[DFT-HSE06] Na6LaSb3 [R-3m, #166]: net magnetization = 0.00 μB/atom
[DFT-r2SCAN] Be2Si2C3 [P42/nmc, #137]: net magnetization = 0.00 μB/atom
[r2SCAN+rVV10] HgZn3Te4 [I-42m, #121]: net magnetization = 0.00 μB/atom
[rev-vdW-DF2] Rh3InBi2 [P-6m2, #187]: net magnetization = 0.00 μB/atom
[optB86b-vdW] Li2YCu2Te4 [P-3m1]: net magnetization = 0.00 μB/atom
[DFT-r2SCAN] In4S3 [Pnma, #62]: net magnetization = 0.00 μB/atom
[r2SCAN+rVV10] Ga2SnTe [I-42d]: net magnetization = 0.00 μB/atom
[DFT-r2SCAN] 4H-ZnS [P63mc, #186]: net magnetization = 0.00 μB/atom
[HSE06+D3] Y2S3 [Pnma, #62]: net magnetization = 0.00 μB/atom
[DFT-HSE06] Sc2S3 [Fddd, #70]: net magnetization = 0.00 μB/atom
[DFT-r2SCAN] B2PN [I-42d]: net magnetization = 0.00 μB/atom
[DFT-PBEsol] Hf4CdGaC2 [P-6m2, #187]: net magnetization = 0.00 μB/atom
[DFT-r2SCAN] Ni2IrSn4 [R-3m, #166]: net magnetization = 0.00 μB/atom
[HSE06+D3] AgSi2BP4 [I-42m, #121]: net magnetization = 0.00 μB/atom
[DFT-r2SCAN] Hf3ZrN4 [P63/mmc, #194]: net magnetization = 0.00 μB/atom
[DFT-r2SCAN] LiMnSe2 [P-3m1, #164] (remark: the magnetic order is undecided): net magnetization = 1.00 μB/atom
[DFT-r2SCAN] Zr5Ge3 [P63/mcm]: net magnetization = 0.00 μB/atom
[rev-vdW-DF2] BaMgCdSb2 [Pnma]: net magnetization = 0.00 μB/atom
[DFT-r2SCAN] HfNiGe [F-43m, #216]: net magnetization = 0.00 μB/atom
[DFT-r2SCAN] ZnPt3O4 [P-43n]: net magnetization = 0.00 μB/atom
[DFT-r2SCAN] Sr2Fe3Al9 [Cmcm, #63]: net magnetization = 0.00 μB/atom
[DFT-r2SCAN] W3B2C2 [P63/mmc]: net magnetization = 0.00 μB/atom
[r2SCAN+U] Cu3MgO4 [P42/m, #84]: net magnetization = 0.00 μB/atom
[r2SCAN+U] Na3Li2Cu3Ti4O12 [P-62m]: net magnetization = 0.00 μB/atom
[DFT-HSE06] PdGe2O6 [Pbcn, #60]: net magnetization = 0.00 μB/atom
[optB86b-vdW] RuPoSe [Pca21, #29]: net magnetization = 0.00 μB/atom
[DFT-r2SCAN] Y3Ni3InSb2 [Imm2]: net magnetization = 0.00 μB/atom
[DFT-r2SCAN] Hf3Ti5N10 [C2/m, #12]: net magnetization = 0.00 μB/atom
[PBE0] RbLuZnF6 [Pnma]: net magnetization = 0.00 μB/atom
[DFT-r2SCAN] Ca4YIr [I4/m]: net magnetization = 0.00 μB/atom
[DFT-r2SCAN] CaPdCu3Bi [R3m, #160]: net magnetization = 0.00 μB/atom
[r2SCAN+rVV10] Ba4PdAs2 [I-42d, #122]: net magnetization = 0.00 μB/atom